First-principles data

* polar Pca2₁ ZrO<sub>2</sub> containing La on 6.25% of cation sites together with compensating O-site vacancies on 1.56% of O sites, (111) thin film, in-plane biaxial strain -1%, one Zr<sub>30</sub>La<sub>2</sub>O<sub>63</sub> quasirandom supercell, homogeneous ferroelectric switching with the path passing through the tetragonal polymorph: HSE06 on r²SCAN+rVV10 geometries calculated band gap (at the transition state) 4.99 eV
* HZO (Pc), Mg<sub>Hf</sub>–C<sub>O</sub> center, alloy with ordered site occupancies, energetically preferred defect structure taken separately for each charge: DD-r²SCAN (remark: not checked against measurements) relaxation volume ΔV<sub>rel</sub> of the +2 charge state, Fermi energy at the valence band edge 4.0 Å³, relaxation volume at charge +2, Fermi level at the bottom of the conduction band 8.4 Å³, biaxial strain coefficient of the formation energy ((001) plane, tensile strain positive) in charge state +2, Fermi energy at the valence-band maximum -65 meV/%, slope of defect formation energy vs. tensile strain, uniaxial stress along [100], charge +2, Fermi level at the valence band edge -25 meV/%
* substitutional Ga at the Ti site 3.8 Å below the Si/Ti-terminated Ti<sub>5</sub>Si<sub>3</sub>(0001) surface: r²SCAN+rVV10 on rescaled rev-vdW-DF2 geometries (remark: the same calculation in rev-vdW-DF2 missed its lab check on pure metals; the slab may have a lower magnetic state; run without spin, though it may be magnetic) substitution energy of Ga for Ti (Ga referenced to gas-phase GaH<sub>3</sub> minus 3/2 H<sub>2</sub>, Ti to solid Ti) 0.11 eV
* InAl3P4 (P-43m), interstitial C, an ordered alloy: HSE06 hybrid DFT (remark: a lower state may be missing; this method missed its lab check on levels) ZPL energy for hole capture by the 0 charge state 1.35 eV, reorganisation energy λ for hole capture by a centre of charge 0 0.19 eV, ⟨ħω⟩ (h⁺ capture, initial q = 0) 49 meV, S (Huang–Rhys, lower bound) for h⁺ capture at q = 0 3.8, ΔE<sub>b</sub> (classical, nonradiative hole capture, q = 0) 1.81 eV, luminescence band maximum for radiative capture of a hole by the defect with charge 0 1.17 eV
* amorphous form of Ga<sub>2</sub>O<sub>3</sub>, 12 O atoms (those within 4 Å of the defect) at an O vacancy (charge +2; the missing O was bonded to 3 Ga; nearest metals Ga at 2.4 Å, Ga at 2.5 Å, Ga at 2.7 Å, Ga at 3.1 Å and Ga at 3.7 Å): r2SCAN meta-GGA (remark: not checked against measurements; a learned potential made the glass; includes a lasting rearrangement of the glass; without the cell's charged background, about 0.2 eV higher per unit of positive charge) mean initial-state chemical shift in O 1s binding energy with respect to the same sites in the defect-free host 0.11 eV
* reaction ZrCp2Cl2* + H* → ZrCp2Cl* + HCl* on Si-terminated ZrSi2(021) (axes c < a < b): RPBE//rev-vdW-DF2 (remark: a lower path, on which other bonds change too, may exist; the barrier may be far too high, as the path may not begin at the reactant's lowest pose) ΔE‡ from the separately adsorbed reactants 1.68 eV
* H interstitial near the m-HfO<sub>2</sub>(001)/a-SiO<sub>2</sub> interface, d = 0.2 Å from interface 2 into a-SiO<sub>2</sub>, bonding: 1 O (q = +2), 1 Hf + 1 Si (q = -1): HSE06 hybrid DFT (remark: one site in one model; this method missed its lab check) isotropic part of the 17O hyperfine tensor at the atom with the largest spin, charge state +2 -36.9 MHz
* gas-phase dissociation LaCl2(OEt)⁺ → LaCl(OEt)⁺ + Cl: ωB97M-V//ωB97X-D3(BJ) (remark: not checked against measurements) E<sub>diss</sub> at 0 K 1.39 eV
* reaction Hf(MeCp)2N* + H* → Hf(MeCp)N* + MeCpH* on Hf/N-terminated HfN(100), MeCpH: 1-methylcyclopentadiene: harmonic transition-state theory on rev-vdW-DF2 (remark: this method missed its lab check on barriers; the saddle is only one stage's, and another may be higher; the barrier may be far too high, as the path may not begin at the reactant's lowest pose; DFT didn't follow the whole path) common logarithm of the rate constant of the back reaction in s⁻¹ per site, at 300 °C and unit coverages 4.4
* tetragonal (P42/nmc) Hf0.5Zr0.5O2 with La on 6.25% of the cation sites, Ce on 3.12% of the cation sites and compensating vacancies on 1.56% of the O sites, stress-free, one quasi-random Zr15Hf14La2CeO63 cell: r2SCAN meta-GGA (remark: the same calculation in r2SCAN+rVV10 missed its lab check) energy relative to the polar orthorhombic Pca2_1 phase 18.9 meV per formula unit
* monoclinic (P21/c) HfO2 with Sc on 6.25% of the cation sites and compensating vacancies on 1.56% of the O sites, clamped to the polar phase's (111) plane at +2% biaxial strain, in its own lowest orientation, one quasi-random Hf30Sc2O63 cell: r2SCAN meta-GGA (remark: not checked against measurements) film energy relative to the polar orthorhombic phase (Pca2_1) film -16.0 meV per formula unit
* (11-20) face of 4H-SiC, initially bare, after adsorbing 7.5 HBr per square nanometre, removal of one surface atom as SiBr4(g), simulation cell with a 1.07 nm² cross-section parallel to the surface: RPBE//r²SCAN+rVV10 (remark: not checked against measurements; an upper bound) energy required for removal at the least strongly held site found, any ligands being taken from the surface 5.53 eV
* niobium carbide (Fm-3m), Rh diffusion by exchange with a vacancy, Nb-site substitutional–vacancy pair, vacancy also on the Nb site: r2SCAN meta-GGA q<sub>Bader</sub>(Rh) at the transition state 0.30 e, magnetic moment of Rh at the transition state 0 μ_B, saddle-point relaxation volume 3.9 Å³, closest Rh-C contact in the saddle-point configuration 1.99 Å
* the reaction chd* → cyclo[CH2CHCHCHCHCH]* + H* on Mo(110) precovered with 2.3 (EtCp) per nm², 1.75 nm² cell, chd: 1,3-cyclohexadiene: RPBE//rev-vdW-DF2 (remark: the clean surface's cell may differ in width) coverage-induced shift of the transition-state energy from its clean-surface value, both relative to the gas phase 2.28 eV
* (2×1)-reconstructed Si<sub>0.5</sub>Ge<sub>0.5</sub>(100) surface with each dimer atom terminated by one fluorine atom, etch step (*Ge)(*GeF)(*Si)SiF + F2(g) → (*GeF)(*Si)SiF2 + *GeF (F2 breaking the Si-Ge back bond), 1.22 nm² surface cell, reaction at Si breaking its 2.39 Å bond, initial-state bond distances 1.59 Å (F), 2.35 Å (Si), 2.39 Å (Ge) and 2.47 Å (Ge): r²SCAN+rVV10 (remark: not checked against measurements; one random arrangement of the alloy) energy of reaction (infinitely separated reactants to product) -6.61 eV
* interfacial Si dangling bond (O₂Si back-bonds) at the Si(001)/SiO<sub>2</sub> interface, structural model 2, 0.9 Å into the amorphous SiO2 from interface 1, total charge 0, reaction: Si-Cl + H2O → Si-OH + HCl: r²SCAN + harmonic transition-state theory (remark: one path at one site in one model; only H's modes are counted, with one too many at the saddle; no tunnelling; not checked against measurements) hydrogen/deuterium rate ratio of the forward reaction at 125 °C 1.6, hydrogen/deuterium rate ratio of the forward reaction at 400 °C 1.4, reverse H/D kinetic isotope effect at 125 °C 0.7, reverse H/D kinetic isotope effect at 400 °C 0.9
* interstitial oxygen near the interface between amorphous HfO<sub>2</sub> and the underlying amorphous InGa<sub>3</sub>Zn<sub>2</sub>O<sub>8</sub>, on the amorphous InGa<sub>3</sub>Zn<sub>2</sub>O<sub>8</sub> side of interface 1 at 1.1 Å, 1 Hf + 1 O neighbours in the +2 state and 1 Ga + 1 Hf + 1 In in the -2 state: HSE06 hybrid DFT (remark: one site in one model) net spin moment, q = -2 0.00 μ_B, length of the shortest bond formed by the O atom, with Ga, charge state -2 1.889 Å, IAO partial charge on O (charge state -2) -0.78 e
* aluminum nitride, N<sub>i</sub>–Zr<sub>Al</sub> center, charge-state-specific ground-state geometry: DD-r²SCAN (remark: not checked against measurements) minimum principal component of the elastic dipole tensor, charge state +1, Fermi level at the valence band maximum (positive for expansion) 21.1 eV, elastic dipole P<sub>mid</sub> (intermediate eigenvalue, positive for outward expansion of the crystal), charge +1, E<sub>F</sub> = VBM 22.3 eV, largest principal elastic dipole component, q = +1, Fermi level referenced to and set at the VBM (positive sign for lattice dilation) 32.5 eV
* Ti<sub>2</sub>CN (I4<sub>1</sub>/amd), migration of the Cl interstitial, in its stable configuration Cl displaces C and occupies its site, along [001], where diffusion is fastest: r²SCAN + harmonic transition-state theory (remark: not checked against measurements; the lowest interstitial has a host atom off its site, which may take a high barrier to reach; in the undisturbed crystal it would dissolve less, bind to vacancies much more strongly and perhaps move faster; the small cell strains the interstitial, raising its energy; the small cell strains the saddle, raising its energy; a lower path may have been missed; most of the impurity would be trapped at vacancies, so a measured diffusivity would be lower; reaching this path from the most stable site may cost more) log10 diffusivity (m²/s, T = 100 °C) -65.0, log10 diffusivity (m²/s, T = 400 °C) -39.3, log10 diffusivity (m²/s, T = 800 °C) -27.4, apparent activation energy of the diffusion coefficient at 400 °C 4.26 eV, log₁₀[D₀/(m² s⁻¹)] at 400 °C -7.4
* HfC (Fm-3m), Na migration by the vacancy mechanism, on Hf's site, paired with a vacancy of Hf, rich limits set by the pure elements or spontaneous vacancies, ignoring other compounds: PBEsol on r²SCAN geometries (remark: the same calculation in r2SCAN missed its lab check; a lower path may be missing; diffusion in real samples may be far faster) activation energy for diffusion including vacancy formation in the hafnium-rich limit 10.94 eV, activation energy for diffusion including vacancy formation in the carbon-rich limit 9.72 eV
* reconstructed bare β-Si<sub>3</sub>N<sub>4</sub>(0001), one impact of a neutral 5 eV H atom, normal incidence, impact line 1.78 Å from a N atom 0.8 Å below the top and 0.46 Å from a Si atom 1.9 Å below the top, slab at 0 K, at peak force on the projectile: RPBE on r²SCAN geometries (remark: not checked against measurements; one trajectory, not a mean) potential energy change ΔE<sub>pot</sub> from the resting slab and far-off projectile 4.33 eV
* amorphous In-Ga-Zn oxide (In:Ga:Zn = 10:1:1), O atom (neighbours Ga at 1.90 Å (which has 4 O), In at 2.15 Å (5 O), In at 2.17 Å (5 O)), defect-free, quenched sample 7: r2SCAN meta-GGA (remark: not checked against measurements; a learned potential made the glass) initial-state ΔBE(O 1s) vs. the O mean in the defect-free film 0.23 eV
* tungsten carbide (P-6m2), Ge<sub>C</sub> center, Δμ<sub>i</sub> ≤ 0 and vacancy E<sub>f</sub> ≥ 0 as the only bounds on the rich limits, no limits from other compounds: PBEsol on r²SCAN geometries (remark: not checked against measurements) solution energy of Ge under W-rich conditions, relative to bulk Ge 4.12 eV, solution energy of Ge under C-rich conditions, relative to bulk Ge 4.61 eV
* α-AlF3(01-12) with one added AlF3 unit, ligand transfer F* + TiCl4 → Cl* + TiFCl3, which hands Cl to the added Al atom (originally bonded to 5 F; already with 2 Cl in place of as many F), 1.92 nm² cell: transition-state theory on rev-vdW-DF2//r²SCAN+rVV10 (remark: r2SCAN+rVV10 missed its lab check on barriers; a higher saddle may lie on the way; a lower path may exist; other bonds change too; the barrier may be largely the molecule's release from another site; the products lie above the transition state) log10 of the unimolecular rate constant in s⁻¹ at 150 °C, adsorbed state to transition state 4.9, log10 of the unimolecular rate constant in s⁻¹ at 250 °C, adsorbed state to transition state 6.5, log10 of the unimolecular rate constant in s⁻¹ at 350 °C, adsorbed state to transition state 7.6
* gaseous MoCl2(CO)3, name: tricarbonyldichloromolybdenum: G0W0@ωB97X-D3(BJ)//ωB97X-D3(BJ) (remark: not checked against measurements; a ground state's spin is unsure) binding energy of occupied level 7 counted down from the HOMO, degenerate levels counted once 12.5 eV, binding energy of occupied level 8 counted down from the HOMO, degenerate levels counted once 13.1 eV, binding energy of occupied level 9 counted down from the HOMO, degenerate levels counted once 15.5 eV, binding energy of occupied level 10 counted down from the HOMO, degenerate levels counted once 15.9 eV, binding energy of occupied level 11 counted down from the HOMO, degenerate levels counted once 16.5 eV, binding energy of occupied level 12 counted down from the HOMO, degenerate levels counted once 17.2 eV
* In-Ga-Zn oxide (amorphous, 2:3:1 metal atomic ratio), O atom (bonded to 2 Ga and 1 Zn at 1.83 to 1.92 Å), sample 4, generated by quenching, no defect introduced: r²SCAN with semicore states (remark: such values missed their lab check; a learned potential made the glass) ¹⁷O quadrupole coupling constant (C_Q) 4.74 MHz
* transition state of the gas-phase protolysis ScCp3 + N2H4 → Sc(NH2NH)Cp2 + CpH, step 2 of the 2-step singlet mechanism: ωB97X-D3(BJ) imaginary-mode wavenumber (magnitude) 1422 cm-1, sum of Hirshfeld charges on the atoms of the first reactant -0.11 e
* BAs (F-43m), under a constant hydrostatic pressure of 8 GPa, in tension along [111], other stresses relaxed, stress and strain counted from the hydrostatic state: RPBE (remark: not checked against measurements) ideal tensile strength (first maximum of the true stress) 33.8 GPa, ε<sub>eng</sub> at peak tensile stress 16.6 %
* In-Zn-O in the amorphous phase (In:Zn at. ratio 1:3), O atom (bonded to 2 In and 1 Zn; 3.20 Å from the defect) at an O vacancy (charge +2; the missing O was bonded to 4 Zn; nearest metals Zn at 1.8 Å, Zn at 1.9 Å, Zn at 2.0 Å, Zn at 2.1 Å and Zn at 3.0 Å): LAK on r²SCAN geometries (remark: such values missed their lab check; a learned potential made the glass) ¹⁷O quadrupole coupling constant (C_Q) 4.80 MHz
* freestanding Hf<sub>0.5</sub>Zr<sub>0.5</sub>O<sub>2</sub> membrane with (100) faces and 6 cation layers, derived from the polar oIII polymorph (Pca2_1), polar c axis, alternate Hf and Zr layers, 1 × 2 in-plane cell, bare surfaces, 1 Ca-for-Hf substitution and 1 O vacancy per 51 Å² cell, dopants in the outermost cation plane at the face that had the lower vacuum level before doping: r²SCAN+rVV10 (remark: not checked against measurements) Ca incorporation energy per Ca (rock-salt CaO in, monoclinic HfO<sub>2</sub> out) -0.182 eV per Ca, doping-induced shift in the vacuum-level offset (high-E<sub>vac</sub> side minus low-E<sub>vac</sub> side, as assigned before doping) 0.68 eV
* La,Nb co-doped antipolar orthorhombic Pbca HfO<sub>2</sub> with 6.25% La and 6.25% Nb on the cation sites, epitaxially strained to the (001) plane of the polar phase at +2% biaxial strain, in its own lowest-energy orientation, single Hf<sub>28</sub>La<sub>2</sub>Nb<sub>2</sub>O<sub>64</sub> SQS: r²SCAN+rVV10 (remark: not checked against measurements) shortest cell edge in the pseudocubic setting 4.950 Å, intermediate pseudocubic lattice parameter 5.160 Å, pseudocubic long-axis length 5.362 Å
* near-interface Si dangling bond (back bonds: 2 Si, 1 O) in HfSiO<sub>4</sub> on Si(001), 0.6 Å into the Si from interface 2, the lower (001) face of Si against HfSiO4, total charge 0, reaction: Si-H + HF → Si-F + H2: r2SCAN meta-GGA (remark: one path at one site in one model; an end point may not be fully relaxed; more than one step, with one saddle converged; HSE06 and r2SCAN have different tops; only H's modes are counted; not checked against measurements) vibrational zero-point term in the forward activation barrier for ¹H -0.107 eV, ZPE correction to the forward barrier (D) -0.076 eV, zero-point energy correction to the reverse barrier for hydrogen 0.026 eV, ΔE<sub>ZPE</sub>,rev (D) 0.018 eV, reaction ZPE change, products minus reactants, with ¹H -0.133 eV, ZPE correction to the reaction energy (D) -0.094 eV